compound, case, functional, remark, energy relative to AbC AbC stacking [meV per unit cell]
ZrSSe (S-Zr-Se from the top) on HfSe2 halfway between AbC AbC and AbC BcA stacking, "sites lettered from the bottom, anions in capitals, strained to a common lattice", HSE06-D3(BJ) on r²SCAN+rVV10 geometries, "not checked against measurements; sensitive to the layer spacing, which this method didn't relax", 43.88